Task: estimate the DFT (PBEsol) result for Pb₃CdS₂Se₂ (R3m) (+2.4% shear deformation between [112̄0] and [11̄00]).
Answer: softest optical mode frequency at q = 0 (negative if unstable) 39.44 cm⁻¹